We ran r²SCAN+rVV10 on one Ag atom on free-standing monolayer h-BN with a 21.8° tilt boundary of pentagons and heptagons, with N-N bonds (where it lands from above) (remark: this method missed its lab check) and found that its signed height from the midplane of the layer, positive above is 2.71 Å. We ran PBE0-D3(BJ)//ωB97X-D3(BJ) on the gas-phase reaction Al(CH3CH(CH3)O)(CH3)2 + Si(OCH3)(OSiH3)3 → Al(CH3O)(CH3)2 + Si(OSiH3)3(OCH(CH3)2) (second reactant: a molecular model of a methoxy group; surface modeled: silica) (remark: not checked against measurements; the pair has a much lower bound form, so the molecule may stay on the site instead) and found that its enthalpy of reaction at 298 K is -2.9 kJ mol⁻¹. We ran DFT-r2SCAN on an O atom (neighbours Ga at 1.84 Å (which has 4 O), Ga at 1.88 Å (3 O), Zn at 1.99 Å (4 O); 2.9 Å from the defect) at an O vacancy (charge +1; the missing O was bonded to 2 Ga and 1 Zn; nearest metals Ga at 1.7 Å, Ga at 2.2 Å, Ga at 3.1 Å, Zn at 3.3 Å and Zn at 3.4 Å) in amorphous In-Ga-Zn-O (In:Ga:Zn = 1:1:2) (remark: not checked against measurements; a learned potential made the glass; this form is never the stable one in HSE06) and found that its contact hyperfine parameter for O-17 is -102 MHz, its smallest-magnitude principal value of the ¹⁷O hyperfine tensor is -90.0 MHz, its oxygen-17 principal hyperfine parameter A of intermediate magnitude is -91.0 MHz and its principal ¹⁷O hyperfine coupling constant of largest magnitude is -125 MHz. When Ru at a Σ = 13 (431)[1̄11] symmetric tilt GB in body-centred cubic Mo (1 solute atom per 1.01 nm²) is calculated with DFT-r2SCAN (remark: only its sign was checked against measurements), the effect of solute on work of separation, per solute atom, Rice-Wang (positive = cohesion-enhancing, negative = embrittling), ground-state solute site on either fracture surface is 0.04 eV and the W_sep(segregated) − W_sep(clean), solute at the lowest-energy site on either fracture surface is 0.01 J/m². We ran B2GP-PLYP-D3(BJ)//ωB97X-D3(BJ) on the gas-phase reaction e + ScF₂ → ScF + F⁺ + 2e (remark: not checked against measurements) and found that its thermochemical threshold E_th(0 K) is 23.87 eV. When HfCl4 adsorbed on a full inhibitor layer of C6H6 (bound by C6H6 → C6H5* + ½ H2; 2.7 per nm²), less one molecule per cell, on bare W(110) surface (1.48 nm² supercell) is calculated with transition-state theory on optB88-vdW//r²SCAN+rVV10 (remark: not checked against measurements; with estimated vibrations), the activation energy of non-dissociative desorption at 250 °C (Arrhenius) is 2.48 eV, the log10 of the molecular desorption rate constant in s⁻¹ at 150 °C is -11.2, the log10 of the molecular desorption rate constant in s⁻¹ at 250 °C is -5.5 and the log10 of the molecular desorption rate constant in s⁻¹ at 350 °C is -1.7. We ran r²SCAN+rVV10 on a free-standing (110) slab of monoclinic (P21/c) HfO₂ with 16 cation layers (clean slab) (remark: not checked against measurements) and found that its interlayer separation Δz between cation planes 7 and 8 (plane 1 at the surface, two-face average) is 1.500 Å and its interlayer separation Δz between cation planes 8 and 9 (plane 1 at the surface, two-face average) is 2.104 Å. We ran r²SCAN+rVV10 on a t-Hf₀.₅Zr₀.₅O₂ (112) slab in vacuum (P42/nmc, 16 cation layers) (indexing cell: 3.6 × 3.6 × 5.2 Å, cation order: alternating Hf/Zr planes, adsorbates: none) (remark: the same calculation in HSE06 missed its lab check; it may have no barrier to the lower form; only metastable; the k-mesh can miss a band edge) and found that its bulk-referenced ionization potential (average of the two surfaces) is 7.26 eV. When hexafluoroacetylacetone (enol) adsorbed on a free monolayer of MoS2, with one top S in 16 missing (coverage 0.72 per nm², intact) is calculated with r²SCAN+rVV10, the adsorption-induced deformation energy of the surface is 0.00 eV, the adsorbate preparation energy is 0.01 eV, the interaction energy of the deformed adsorbate and surface is -0.62 eV and the nonlocal dispersion contribution to the adsorption energy is -0.46 eV. When polar orthorhombic (Pca21) Hf0.5Zr0.5O2 with Gd on 6.25% of the cation sites and compensating vacancies on 1.56% of the O sites ((001) film at +1% biaxial strain, one quasi-random Hf15Zr15Gd2O63 cell, single domain, axis 1 the long one and 3 along the polarization as counted from fluorite) is calculated with r²SCAN+rVV10 (remark: not checked against measurements), the piezoelectric tensor component e33 is -1.77 C/m², the piezoelectric tensor component e31 is -1.92 C/m², the piezoelectric tensor component e32 is -1.72 C/m², the piezoelectric tensor component e15 is -0.34 C/m² and the piezoelectric tensor component e24 is 0.57 C/m². We ran DFT-r2SCAN on an O atom (bonded to 3 Ga; 2.30 Å from the defect) at an O vacancy (charge 0; the missing O was bonded to 4 Ga; nearest metals Ga at 1.5 Å, Ga at 1.8 Å, Ga at 2.3 Å, Ga at 2.3 Å and Ga at 3.4 Å) in amorphous Ga2O3 (remark: such values missed their lab check; a learned potential made the glass; the sign means little, as η is near 1) and found that its ¹⁷O quadrupolar coupling constant C_Q is -5.31 MHz and its η (EFG) is 1. We ran DFT-r2SCAN on an Os-site vacancy (VOs) in OsAl (Pm3̄m, cubic) and found that its defect relaxation volume (108-site supercell) is -2.2 Å³.